First-principles data

gallium(III) antimonide (GaSb) (F-43m, no. 216), H interstitial at the Sb-core 90° Shockley partial dislocation, Burgers vector 1/6⟨112⟩, line along ⟨110⟩, glide plane (111), core structure: glide set, with the double-period reconstruction, one defect per 17.3 Å of line by HSE06 on r2SCAN geometries (remark: not checked against measurements; includes the potential of a charged line, which depends on the cell; an electronic state is unsure) -> charge transition level ε(-1/-3) at the dislocation core, relative to the bulk VBM 0.50 eV